Computed values

When CrMo₃S₄Se₄ [P3m1] (under uniaxial strain of -1.6% in the [11-20] direction) is calculated with GFN1-xTB (tight binding) (remark: doubtful: it relaxed to a cell whose proportions differ from the given one's by over 8%), the strain energy is 1.655 meV atom⁻¹ and the uniaxial stress σ (positive in tension) is -1.911 GPa.
We ran DFT (PBE) on CoRh [R-3m] and found that its volume is 12.7 Å³ per atom.